Computed values

hexagonal CsNiCl3 (space group P6_3/mmc, #194); r2SCAN+U+rVV10; Curie–Weiss temperature: -18 K; vs measured: Curie-Weiss temperature -69 K (magnetic susceptibility)